r²SCAN predicts that La$_{8}$MgAl$_{2}$ (Immm, no. 71) has a ρλ figure of merit along the worst transport axis of 23.8 ×10⁻¹⁶ Ω m².